First-principles data

## SiCl adsorbed on Ni-terminated δ-Ni2Si(100) (axes b < a < c) precovered with 9.6 SiCl per nm², supercell area of 1.05 nm²
rev-vdW-DF2 results
remark: the surface itself rearranges; the layer rearranges into a higher form than its reference, and a lower one may exist; an adsorbed state may be short-lived
d_min(Si–Ni), adsorbate Si to surface Ni: 2.16 angstrom
minimum Si(ads)-Si(surf) bond distance: 2.79 angstrom
r(Si–Cl) within the adsorbate: 2.06 angstrom